{"compound": "F interstitial in amorphous In-Zn-O (In:Zn = 1:5)", "system": "fluoride site in the -1 state, F–cation distances 2.10 Å (Zn), 2.21 Å (In), 2.28 Å (In), EF at the CB edge, vs. ½F2", "method": "HISS", "remark": "a learned potential made the glass; not checked against measurements; one site in one model", "energy of formation for charge state -1 [eV]": -4.07}
{"compound": "CHCHCO adsorbed on the Cu (111) facet", "method": "rev-vdW-DF2", "remark": "this method missed its lab check", "formation energy E_f with respect to gaseous CH4, H2O and H2 [eV]": 5.22}
{"compound": "vacant O site near the boundary between non-crystalline SiO2 and non-crystalline InGaZnO4 (model 2)", "system": "4.2 Å inside amorphous InGaZnO4 from interface 1, site with 3 bonds to Ga, EF set at EV of amorphous InGaZnO4, exchange with O2 molecules", "method": "HISS", "remark": "one site in one model; includes a wider rearrangement of the stack; not converged with the cell's size; a lower structure may be missing; not checked against measurements", "formation energy for a defect charge of +2 [eV]": -1.95}
{"compound": "SiH3 on the (110) surface of molybdenum precovered with 10.7 fluorine atoms per nm²", "system": "lateral cell area: 1.12 nm²", "method": "optB88-vdW//rev-vdW-DF2", "remark": "the same calculation in rev-vdW-DF2 missed its lab check on clean surfaces; the layer rearranges into a higher form than its reference, and a lower one may exist; an adsorbed state may be short-lived; the layer has a lower arrangement that the search missed", "E_f (vs. SiH4(g), H2(g)) [eV]": -1.56, "change in adsorption energy relative to the clean surface (positive = weaker binding) [eV]": 0.39}
{"compound": "CCHCH2CCCH2CH2CHO adsorbed on the Ru (0001) facet", "method": "RPBE//rev-vdW-DF2", "remark": "the same calculation in rev-vdW-DF2 missed its lab check", "formation energy E_f with respect to gaseous CH4, H2O and H2 [eV]": 9.78}
{"compound": "surface-bound CCC on silicon-terminated TaSi2(10-12)", "method": "RPBE//rev-vdW-DF2", "remark": "the same calculation in rev-vdW-DF2 missed its lab check; the surface itself rearranges", "E_f (vs. CH4(g), H2(g)) [eV]": 5.27}
{"compound": "star-C4 adsorbed on Si-terminated CoSi2(111)", "system": "star-C4: three bare carbon atoms around a fourth", "method": "rev-vdW-DF2", "remark": "this method missed its lab check", "E_f (vs. CH4(g), H2(g)) [eV]": 9.02}
{"compound": "O interstitial in amorphous In-Ga-O (In:Ga = 1:2)", "system": "where, in charge state 0, a peroxide bond joins an O with 1.90 and 2.05 Å bonds to Ga and an O with 1.97 and 2.01 Å bonds to Ga, EF at the conduction band bottom, referenced to half the energy of O2", "method": "HSE06", "remark": "a learned potential made the glass; not checked against measurements, and a related check on crystals missed; one site in one model; includes a lasting rearrangement of the glass", "energy of formation for charge state 0 [eV]": 1.30}
{"compound": "adsorbed TiBr on the Al-terminated γ-TiAl(110) surface", "method": "rev-vdW-DF2", "remark": "this method missed its lab check", "E_form (ref. Ti(s), HBr(g), H2(g)) [eV]": -1.72}
{"compound": "interstitial F in amorphous In-Ga-Zn oxide (In:Ga:Zn = 2:2:1)", "system": "at a site where it rests at charge -1 as a fluoride ion, with F bonded to In at 2.13 Å, In at 2.14 Å, Fermi level at the conduction band minimum, against ½F2", "method": "r²SCAN", "remark": "a learned potential made the glass; not checked against measurements; one site in one model", "energy of formation for charge state -1 [eV]": -3.25}
{"compound": "SiClF adsorbed on the Ni/Si termination of NiSi(111)", "method": "rev-vdW-DF2", "remark": "this method missed its lab check; some starts fell apart, so it may be short-lived", "E_f (vs. HF(g), SiH4(g), HCl(g), H2(g)) [eV]": -2.88}
{"compound": "CHC adsorbed on the Rh (211) facet", "method": "r2SCAN+rVV10//rev-vdW-DF2", "remark": "the same calculation in rev-vdW-DF2 missed its lab check; the slab's lower magnetic state isn't used", "E_f (vs. CH4(g), H2(g)) [eV]": 1.59}
{"compound": "surface-bound SiH3 on silicon-terminated NbSi2(10-12)", "method": "RPBE//rev-vdW-DF2", "remark": "the same calculation in rev-vdW-DF2 missed its lab check", "E_f (vs. SiH4(g), H2(g)) [eV]": -0.40}
{"compound": "an O vacancy in amorphous In-Ga-Zn oxide (In:Ga:Zn = 1:1:2)", "system": "mean over sites, Fermi level at the conduction band minimum, against ½O2", "method": "HSE06 (relaxed in HSE06)", "remark": "a learned potential made the glass; not checked against measurements; some of its traps are shallow in r2SCAN, and may ionise in a larger cell", "energy of formation for charge state 0 [eV]": 3.48}
{"compound": "BHOC(CF3)(CHC(CF3)(O)) on Ir(211)", "method": "RPBE//rev-vdW-DF2", "remark": "the same calculation in rev-vdW-DF2 missed its lab check", "formation energy, gas references BH3, H2O, CH4, HF and H2 [eV]": 9.09}
{"compound": "CH3CH(C)NCHCNC(CH2)CH2 adsorbed on the Ni (111) facet", "method": "RPBE//rev-vdW-DF2", "remark": "the same calculation in rev-vdW-DF2 missed its lab check", "formation energy E_f with respect to gaseous CH4, NH3 and H2 [eV]": 12.67}
{"compound": "the W vacancy on bcc W(111)", "system": "ideal cut", "method": "RPBE", "remark": "not checked against measurements; this ideal face wouldn't be stable in equilibrium", "formation energy relative to the bulk [eV]": 0.72}
{"compound": "near-interface H interstitial at SiO2 on GaN(1-100)", "system": "5.7 Å into the GaN from interface 1, bonded to 1 Ga + 1 N at charge +1, bonded to 3 Ga at charge -1, Fermi level at the VBM of GaN, against H2 molecules", "method": "HSE06", "remark": "one site in one model; the H stays a proton, with its electrons on the stack's own atoms; not checked against measurements", "formation energy for a defect charge of 0 [eV]": 2.70}
{"compound": "surface-bound Al(C2H5)3F on aluminum-terminated RuAl(100)", "method": "RPBE//rev-vdW-DF2", "remark": "the same calculation in rev-vdW-DF2 missed its lab check; some starts fell apart, so it may be short-lived", "E_form using solid Al and CH4, HF and H2 gases as references [eV]": 2.50}
{"compound": "self-trapped-hole peroxide center with net charge +2 in amorphous In-Ga mixed oxide ([In]:[Ga] = 3:1)", "system": "located within a few Å of an O atom contributing to the VBM, whose bonds were originally 1.90 Å to Ga and 2.13 and 2.18 Å to In, εF at the CBM, relative to the defect-free host", "method": "HSE06 (relaxed in HSE06)", "remark": "a learned potential made the glass; not checked against measurements, and a related check on crystals missed; one site in one model; includes a lasting rearrangement of the glass", "energy of formation for charge state +2 [eV]": 2.31}
{"compound": "NbN", "space_group": "P-6m2", "system": "neutral N vacancy", "method": "optB86b-vdW on r2SCAN geometries", "remark": "not checked against measurements", "E_form vs. N2 [eV]": 4.63}
{"compound": "incorporated water (one molecule, as H2O or two hydroxyls) in amorphous In-Ga-Zn-O with [In]:[Ga]:[Zn] = 2:1:2", "system": "at a site beside a void where it rests at charge 0 as two hydroxyls, with O bonded to Zn at 1.90 Å, In at 2.18 Å, and O bonded to Zn at 2.06 Å, Zn at 2.16 Å, Zn at 2.22 Å, Fermi level at the conduction band minimum, against water vapour", "method": "HSE06 (relaxed in HSE06)", "remark": "a learned potential made the glass; not checked against measurements, and a related check on crystals missed; without dispersion; one site in one model; includes a lasting rearrangement of the glass", "energy of formation for charge state 0 [eV]": -0.50}
{"compound": "O interstitial in amorphous In-Zn-O (In:Zn = 1:1)", "system": "at a site where it rests at charge 0 as a peroxide ion, with O bonded to Zn at 2.16 Å, In at 2.18 Å, In at 2.30 Å, and O bonded to Zn at 2.16 Å, In at 2.16 Å, In at 2.39 Å, Fermi level at the conduction band minimum, against ½O2", "method": "DD-PBE0", "remark": "a learned potential made the glass; not checked against measurements, and a related check on crystals missed; a single hole may be bound too weakly; one site in one model; a lower form of another sort isn't counted", "energy of formation for charge state -1 [eV]": 0.52}
{"compound": "CH2NC adsorbed on the Co/Si termination of CoSi(100)", "method": "rev-vdW-DF2", "remark": "this method missed its lab check", "formation energy E_f with respect to gaseous CH4, NH3 and H2 [eV]": 3.11}
{"compound": "Cl on O's site in amorphous InGaZnO4 (cooled at 3 K/ps)", "system": "at an O site originally bonded to Ga at 1.85 Å, Zn at 1.96 Å, In at 2.16 Å, In at 2.38 Å, Fermi level at the conduction band minimum, against ½Cl2 and ½O2", "method": "HISS", "remark": "a learned potential made the glass; not checked against measurements; one site in one model", "energy of formation for charge state +1 [eV]": 3.46, "energy of formation for charge state -1 [eV]": 4.31}
{"compound": "adsorbed TiI on the Si-terminated (111) surface of C54-phase TiSi2 at a preadsorbed Si coverage of 8.8 atoms nm⁻²", "system": "lateral cell area: 1.36 nm²", "method": "rev-vdW-DF2", "remark": "this method missed its lab check on clean surfaces", "E_form (ref. Ti(s), HI(g), H2(g)) [eV]": -2.52, "change in adsorption energy relative to the clean surface (positive = weaker binding) [eV]": -0.10}
{"compound": "interstitial O in amorphous In-Ga-Zn oxide (In:Ga:Zn = 4:1:1)", "system": "at a site where it rests at charge 0 as a peroxide ion, with O bonded to In at 2.22 Å, In at 2.30 Å, In at 2.30 Å, and O bonded to In at 2.16 Å, In at 2.17 Å, Fermi level at the conduction band minimum, against ½O2", "method": "HISS", "remark": "a learned potential made the glass; not checked against measurements, and a related check on crystals missed; one site in one model; includes a lasting rearrangement of the glass", "energy of formation for charge state 0 [eV]": 0.56, "energy of formation for charge state -2 [eV]": -1.68}
{"compound": "F interstitial in amorphous Ga-Zn-O (Ga:Zn = 1:5)", "system": "fluoride site in the -1 state, F bound to 3 Zn (1.95, 2.02, 2.21 Å), EF at the CB edge, vs. ½F2", "method": "r²SCAN", "remark": "a learned potential made the glass; not checked against measurements; one site in one model", "energy of formation for charge state -1 [eV]": -3.80}
{"compound": "V_As near the interface of Al2O3 with cation-terminated In0.5Ga0.5As(001)", "system": "4.8 Å into the In0.5Ga0.5As from interface 2, the lower cation-terminated (001) face of In0.5Ga0.5As against Al2O3, at a site bonded to 2 Ga + 2 In, Fermi level at the VBM of In0.5Ga0.5As, against grey As", "method": "r²SCAN", "remark": "one site in one model; includes a wider rearrangement of the stack; not checked against measurements", "formation energy for a defect charge of -2 [eV]": 4.11}
{"compound": "IrCl(CO)2 adsorbed on the Al/Ir termination of IrAl(110)", "method": "RPBE//rev-vdW-DF2", "remark": "the same calculation in rev-vdW-DF2 missed its lab check", "energy of formation from Ir(s), CH4(g), H2O(g), HCl(g) and H2(g) [eV]": 2.87}
{"compound": "N occupying the oxygen site in amorphous 1:4:1 In-Ga-Zn oxide", "system": "in place of an O atom that had three Ga neighbors at 1.83, 1.92 and 2.15 Å, Fermi level at the bottom of the conduction band, with 1/2 N2 and 1/2 O2 as references", "method": "HISS", "remark": "a learned potential made the glass; not checked against measurements, and a related check on crystals missed; a single hole may be bound too weakly; one site in one model", "energy of formation for charge state 0 [eV]": 4.73}
{"compound": "vacant N site close to the coherent, pseudomorphic Al0.25Ga0.75N/GaN(0001) interface", "system": "4.1 Å into the Al0.25Ga0.75N from interface 2, the N face, (000-1), of GaN against Al0.25Ga0.75N, at a site bonded to 1 Al + 3 Ga, Fermi level at the VBM of GaN, against N2 molecules", "method": "r²SCAN", "remark": "one site in one model; not checked against measurements", "formation energy for a defect charge of +3 [eV]": 2.59, "formation energy for a defect charge of +2 [eV]": 2.46, "formation energy for a defect charge of +1 [eV]": 2.31, "formation energy for a defect charge of 0 [eV]": 4.74, "formation energy for a defect charge of -1 [eV]": 7.45}